DFT results

| compound | space group | functional | bulk elastic modulus [GPa] |
|---|---|---|---|
| K2Rh2SeS3 | Cm | DFT-r2SCAN | 68 |
| V10CuAu | C2/m | PET-OMAD-S (machine-learned potential) | 180 |
| TiW2NbO8 | Cmm2 | DFT-PBEsol | 271 |
| Ta2VRu5 | Pbam | DFT-PBEsol | 286 |
| Ba2ZrTaO6 | Fm-3m | DFT-PBEsol | 177 |
| Fe3Co2PtNi6 | P3m1 | DFT-PBEsol | 223 |
| Au4Cu4Ge | I4/mmm | DFT-PBEsol | 153 |
| InAlSe3 | R3m | r2SCAN+D3(BJ) | 37 |
| Ta4Se5S3 | Cm | r2SCAN+D3(BJ) | 43 |
| ThPt2Si2 | Fmmm | DFT-PBEsol | 176 |
| Cd3HgMg2O6 | P1 | MACE-MPA-0 (machine-learned potential) | 96 |
| Pb12S10TeSe | C2/m | PET-OMAD-S (machine-learned potential) | 51 |
| WPtCu | P4/nmm | PET-OMat-S (machine-learned potential) | 216 |
| Co3NiPt4 | P1 | SevenNet-l3i5 (machine-learned potential) | 239 |
| Ca4Pb6As6O24BrCl | P-3 | DFT-HSE06 | 62 |
| W2TiSiC4 | P3m1 | PET-MAD-S 1.6 (machine-learned potential) | 204 |
| YAu3 | Pmmn | DFT-HSE06 | 108 |
| Rb3KZnP2 | R3m | DFT-PBEsol | 17 |
| Sc3CoAg2 | Cmmm | DFT-PBEsol | 101 |
| LiIn2BiSeS | Imm2 | DFT-r2SCAN | 35 |
| Fe4Ge | I4/m | DFT-PBEsol | 201 |
| LiAgMoO4 | I-4 | DFT-PBEsol | 39 |
| Zr2Ru3NiSiGe2 | Pm | DFT-r2SCAN | 184 |
| Nb2CrCo | P4/mmm | DFT-PBEsol | 225 |